Calculated properties

In₂GaAlO₆ (P-6m2) / PBEsol+D3(BJ)-ATM / stiffness matrix element C13: 140.4 GPa / stiffness matrix element C33: 307.9 GPa / stiffness matrix element C44: 104.1 GPa / ν_VRH: 0.314 / longitudinal sound velocity vl (polycrystalline): 7.006 km s⁻¹ / transverse wave speed cT in a polycrystalline solid: 3.650 km s⁻¹
WMoO₄ (P-6m2) / PBE+D3(BJ) / stiffness matrix element C13: 9.96 GPa / stiffness matrix element C33: 58.38 GPa / stiffness matrix element C44: 10.79 GPa
ZnSiN2 (P3m1) / PBEsol / stiffness matrix element C13: 91.19 GPa / stiffness matrix element C33: 396.9 GPa / stiffness matrix element C44: 71.71 GPa / ν_VRH: 0.282 / longitudinal sound velocity vl (polycrystalline): 7.976 km s⁻¹ / transverse wave speed cT in a polycrystalline solid: 4.394 km s⁻¹
AlInGa2O6 (P-3m1) / PBEsol / stiffness matrix element C13: 125.5 GPa / stiffness matrix element C33: 310.1 GPa / stiffness matrix element C44: 99.29 GPa / ν_VRH: 0.331 / longitudinal sound velocity vl (polycrystalline): 7.134 km s⁻¹ / transverse wave speed cT in a polycrystalline solid: 3.585 km s⁻¹